[r²SCAN, harmonic] RbTaF6 in Fm-3m: r2SCAN frequency of the lowest optical mode at Γ (negative values denote imaginary frequencies) = 14 1/cm, highest q = 0 phonon frequency from the analytic part of the r2SCAN dynamical matrix = 693 1/cm, lowest cell-doubling phonon frequency (r2SCAN, negative if imaginary) = 11 1/cm, wavenumber of the largest imaginary mode at the r²SCAN level (written as negative, 0 if absent) = 0 1/cm, upper limit of the r2SCAN phonon spectrum = 693 1/cm, mode-averaged phonon frequency ω_avg from the r2SCAN meta-GGA = 245 1/cm
[r²SCAN, harmonic] Ga2Al4O9 in P-3c1: r2SCAN frequency of the lowest optical mode at Γ (negative values denote imaginary frequencies) = 118 1/cm, highest q = 0 phonon frequency from the analytic part of the r2SCAN dynamical matrix = 820 1/cm, lowest cell-doubling phonon frequency (r2SCAN, negative if imaginary) = 63 1/cm, wavenumber of the largest imaginary mode at the r²SCAN level (written as negative, 0 if absent) = 0 1/cm, upper limit of the r2SCAN phonon spectrum = 844 1/cm, mode-averaged phonon frequency ω_avg from the r2SCAN meta-GGA = 462 1/cm